- Al$_{2}$CoLa (Cmcm, #63): DFT-r2SCAN formation energy -0.44 eV per atom
- AsCo$_{5}$Ga$_{2}$ (Pbam, #55): DFT-r2SCAN electrons per atom (filled shells, As 4s) 1.5, band centre from the Fermi level (filled shells, As 4s) -12.78 eV, electrons per atom (filled shells, As 4p) 3.6, band centre from the Fermi level (filled shells, As 4p) -5.55 eV
- FeO$_{6}$PuTl (C2/c, #15): r2SCAN+U electrons per atom (filled shells, Tl 6s) 0.8, band centre from the valence band top (filled shells, Tl 6s) -5.56 eV, electrons per atom (filled shells, Tl 6p) 0.6, band centre from the valence band top (filled shells, Tl 6p) -3.64 eV, electrons per atom (filled shells, Fe 3d) 5.6, band centre from the valence band top (filled shells, Fe 3d) -5.82 eV
- CaMgPSbSr (Cmc2$_{1}$, #36): r2SCAN+rVV10 nearest neighbours (Mg–P) 2.58 Å, nearest neighbours (Ca–P) 2.85 Å, nearest neighbours (Mg–Sb) 2.91 Å, nearest neighbours (Sr–P) 3.06 Å